Task: estimate the HISS result for a near-interface N dangling bond back-bonded to three Ga atoms in Al2SiO5/GaN(0001) (1.1 Å into the GaN from interface 2, the N face, (000-1), of GaN against Al2SiO5, total charge +1, reaction: among the atoms of N-H + H on an anion, a step that breaks N-H and O-H and forms N-H and O-H) (remark: one path at one site in one model; the reactants have a lower arrangement; not checked against measurements).
Answer: energy of the initial structure minus the summed energies of a lone neutral dangling bond, a gas-phase H2 molecule and a hole at the GaN VB maximum -4.70 eV